Within GGA-PBE, ordered Ga₀.₅Al₀.₅Sb [P-4m2] is found to have a calculated smallest direct gap of 0.403 eV. Within HSE06@PBE, CsMgF3 [Pm-3m] (+1.6% biaxial strain in the (001) plane) is found to have a calculated smallest direct gap of 8.971 eV. Within GGA-PBE, rock-salt NaBr (at 1.5 GPa) is found to have a calculated smallest direct gap of 4.403 eV. When NaBr (NaCl structure, Fm-3m) at ambient pressure is measured, the band gap is 7.5 eV (approximate value). Within LDA, a two-dimensional crystal of ordered GaTe₀.₅Se₀.₅ is found to have a calculated smallest direct gap of 1.107 eV. Within HSEsol, a two-dimensional crystal of GeSe is found to have a calculated smallest direct gap of 1.243 eV. A two-dimensional crystal of Ga₃TeS₂ (in-plane uniaxial ε = +3%, ⊥ shortest lattice translation) was studied in HSE06@PBE, where its calculated smallest direct gap equals 2.129 eV. AlB₃P₄ [P-43m] (+1% [111] uniaxial strain) was studied in r²SCAN, where its calculated smallest direct gap equals 1.042 eV. Within GLLB-SC, Cs₂AuInCl₆ [Pmn2₁] (at 4 GPa) is found to have a calculated smallest direct gap of 2.771 eV. ordered In₀.₅GaAl₀.₅S₃ [R3] was studied in HSE06@PBE, where its calculated smallest direct gap equals 1.822 eV. ScAlN2 [P-6m2] was studied in HSE06, where its calculated smallest direct gap equals 2.925 eV. YLiS₂O₈ [Amm2] (at 10 GPa) was studied in SCAN, where its calculated smallest direct gap equals 6.230 eV. ScInGaN3 [P3m1] was studied in GW (G0W0@PBE), where its calculated smallest direct gap equals 2.599 eV.